formula & system & theory & remark & result \\
\hline
m-HfO₂ (011) slab in vacuum (P21/c, 8 cation layers) & nothing adsorbed on either face & r2SCAN+rVV10 & not checked against measurements & interlayer separation Δz between cation planes 1 and 2 (plane 1 at the surface, two-face average) 1.253 angstrom; interlayer separation Δz between cation planes 2 and 3 (plane 1 at the surface, two-face average) 2.273 angstrom; interlayer separation Δz between cation planes 3 and 4 (plane 1 at the surface, two-face average) 1.472 angstrom; interlayer separation Δz between cation planes 4 and 5 (plane 1 at the surface, two-face average) 2.177 angstrom \\
slab model of the orthorhombic Pca21 ZrO₂ (011) surface (free-standing, 8 cation layers) & c as polar axis, positive polar surface functionalized with OH⁻ and negative one with H⁺, areal density 1 per 38 Å² each & r2SCAN+rVV10 & not checked against measurements & vertical distance from cation layer 1 to cation layer 2, counted from the surface with positive bound charge 1.390 angstrom; vertical distance from cation layer 2 to cation layer 3, counted from the surface with positive bound charge 1.993 angstrom; vertical distance from cation layer 3 to cation layer 4, counted from the surface with positive bound charge 1.733 angstrom; vertical distance from cation layer 4 to cation layer 5, counted from the surface with positive bound charge 1.845 angstrom; vertical distance from cation layer 5 to cation layer 6, counted from the surface with positive bound charge 1.749 angstrom; vertical distance from cation layer 6 to cation layer 7, counted from the surface with positive bound charge 1.883 angstrom \\
free-standing (010) slab of antipolar orthorhombic (Pbca) Hf₀.₅Zr₀.₅O₂ with 6 cation layers & indexed using lattice parameters 10.0, 5.2 and 5.1 Å, alternating planes of hafnium and zirconium, uptake of 2 H₂O per 51 Å² cell on each face & r2SCAN+rVV10 & not checked against measurements; sensitive to the arrangement of H & interplanar spacing of cation planes 1 and 2, indexed from the surface with the higher vacuum energy level 2.568 angstrom; interplanar spacing of cation planes 2 and 3, indexed from the surface with the higher vacuum energy level 2.633 angstrom; interplanar spacing of cation planes 3 and 4, indexed from the surface with the higher vacuum energy level 2.615 angstrom; interplanar spacing of cation planes 4 and 5, indexed from the surface with the higher vacuum energy level 2.631 angstrom; interplanar spacing of cation planes 5 and 6, indexed from the surface with the higher vacuum energy level 2.579 angstrom \\